{"compound": "rhombohedral Nb3Ru2Mo2", "space_group": "R-3m", "method": "HSE06", "V/N [Å³/atom]": 15.7}
{"compound": "trigonal Y3GaAl2N6", "space_group": "P3m1", "method": "GW (G0W0@PBEsol)", "computed band gap [eV]": 2.76}